First-principles data

## H-terminated Si(111) (one H per surface Si atom), etch step (*Si)SiH2Cl + HCl(g) → *SiH + SiH2Cl2(g) (HCl breaking the last Si-Si back bond), 1.15 nm² cell
HSE06-D3(BJ)//r2SCAN+rVV10 results
remark: its k-points omit Γ, so the gap may be too wide
bottom of the slab's unoccupied states relative to vacuum at the end of the step, with any evolved gas removed: -3.42 eV

## α-cristobalite SiO₂(101) surface with a coverage of 4.9 F/nm², etch step (*O)SiF3 + HCl(g) → *OH + SiClF3(g) (HCl breaking the last Si-O back bond; once the site has reacted with 2 HF), 1.63 nm² cell
HSE06-D3(BJ)//r2SCAN+rVV10 results
bottom of the slab's unoccupied states relative to vacuum at the end of the step, with any evolved gas removed: -2.08 eV

## H-terminated Ge(111) (one H per surface Ge atom), etch step (*Ge)SiH2F + H2O(g) → *GeH + SiH2F(OH)(g) (H2O breaking the last Si-Ge back bond), 1.25 nm² cell
r2SCAN+rVV10 results
remark: its k-points omit Γ, so the gap may be too wide
bottom of the slab's unoccupied states relative to vacuum at the end of the step, with any evolved gas removed: -3.20 eV